First-principles data

## O_i near the a-Al2O3/a-InGaZn4O7 interface, on the a-Al2O3 side, 0.1 Å from interface 1, bonds: 2 O at charge +2, 2 Al and 3 Zn at charge -2
HSE06 results
remark: one site in one model; the glass itself may hold the carrier; not converged with the cell's size; this method missed its lab check
transition level above valence band of amorphous InGaZn4O7 (+2/0): 0.67 eV
transition level below conduction band of amorphous InGaZn4O7 (+2/0): 1.80 eV
transition level above valence band of amorphous Al2O3 (+2/0): 0.53 eV
transition level below conduction band of amorphous Al2O3 (+2/0): 4.90 eV

## the reaction Si3H8* + F* → SiH3SiH2SiH2* + HF* on Ru/Si-terminated CsCl-type RuSi(110) precovered with 12.3 F per nm², 0.97 nm² cell
rev-vdW-DF2 results
remark: the layer has a lower arrangement that the search missed; the barrier may be too high, as the path starts above the reactants' lowest state; the surface itself rearranges; the layer rearranges into a lower form than its reference; may include a further rebuilding of the surface
Si-H distance in the transition state (breaking bond): 2.26 Å
H-F distance in the transition state (forming bond): 1.36 Å
magnitude of the transition state's imaginary frequency (rigid slab): 801 cm-1
net Bader charge on the adsorbate in the transition state: 0.35 e
zero-point correction to the forward barrier: -0.10 eV

## clean (110) surface of GaAs, F atom (in F5W; bonded to W; F-W 1.87 Å) of the adsorbed product of the step WF6 → WF5* + F*, adsorbate coverage of 0.74 per nm²
r2SCAN on r2SCAN+rVV10 geometries results
remark: the product may have lower forms; less sure, as electrons probably drifted into a level that the hole pulls down
Bader charge of F (with the core hole, counting its charge): 0.04 e
adsorbate's gain of Bader electrons with the core hole (which overstates the charge transfer): 0.66

## aqueous MoO2(OH)-OMoO2OH + H3PO4 reaction (Mo–O cleavage, MoO3 cluster model), 2 extra explicit H2O, [etchant] = 1 M, incoming ligand coordinates to the metal first
PBE0-D3(BJ)/SMD//B3LYP-D4 results
remark: this method missed its lab check; includes the metal's uptake of water; the metal may hold too few waters; forms with a further bridge, which can be much lower, were left out
Gibbs energy of the reactant complex relative to the separated reactants (25 °C): 3.4 kJ/mol
Gibbs energy of the first transition state relative to the separated reactants (Mo-O forms and H transfer, 25 °C): 30.5 kJ/mol
Gibbs energy of the first intermediate relative to the separated reactants (with the bond whole and a new group other than water on the metal, 25 °C): -12.6 kJ/mol
Gibbs energy of the second transition state relative to the separated reactants (H transfer, 25 °C): 14.2 kJ/mol
Gibbs energy of the second intermediate relative to the separated reactants (with the bond whole and a new group other than water on the metal, 25 °C): 11.3 kJ/mol
Gibbs energy of the third transition state relative to the separated reactants (Mo-O breaks, 25 °C): 6.1 kJ/mol

## GaSb (F-43m) with 6.25% of the Ga atoms replaced by Mg (1.1×10²¹ cm⁻³), ordered neutral dopants, r2SCAN+rVV10 lattice parameters of the pristine host, spin-orbit coupling neglected
TASK on r2SCAN geometries results
remark: not checked against measurements
Fermi level below the valence band edge: 0.379 eV
Fermi level below the conduction band edge: 1.362 eV

## near-interfacial interstitial C in a stack of nitrided SiO2 on the polar faces of 4H-SiC, 0.6 Å into the amorphous SiO2 from interface 2, the C face, (000-1), of 4H-SiC against nitrided SiO2, bonded to 2 C at charge +2, bonded to 1 C + 3 Si at charge -2, Fermi level at the VBM of 4H-SiC, against graphite
HSE06 results
remark: one site in one model; includes a wider rearrangement of the stack; its depth differs with its charge; not checked against measurements
formation energy (charge +2): 1.05 eV
formation energy (charge -1): 4.94 eV

## H interstitial in amorphous In-Ge-O (In:Ge = 5:1), averaged across sites
HSE06 (relaxed in HSE06) results
remark: a learned potential made the glass; not checked against measurements; the RPA puts such levels lower in energy
transition level below conduction band (+1/-1, counting only the hydride at -1): -1.27 eV

## H2O adsorbed on Mo(110) precovered with 1.1 PhMe per nm², 1.75 nm² cell
RPBE//rev-vdW-DF2 results
remark: the same calculation in rev-vdW-DF2 missed its lab check on clean surfaces
adsorption energy (negative if bound): -0.23 eV